Simulation summary

* adsorbed CF on bare Cu(111), coverage 1.14 per nm², intact: vdW-DF2 shortest bond from adsorbate C to surface Cu 1.95 Å
* CH4 on unpassivated Cu2O(111), coverage 0.81 per nm², intact: r2SCAN+rVV10 (remark: distant slab atoms move, so it may depend on the cell's size; the surface is metastable, as it has a lower form) shortest bond from adsorbate C to surface Cu 2.26 Å, shortest bond from adsorbate H to surface Cu 1.87 Å, largest change in C-H bond length on adsorption 0.026 Å